formula & space group & system & theory & mean electron mass [electron masses] \\
\hline
Sc5InN6 & P2/m & +2% uniaxial strain along [010] & DFT (r2SCAN) & 0.33 \\
ScInGa2O6 & R3 & - & DFT (PBE) & 0.29 \\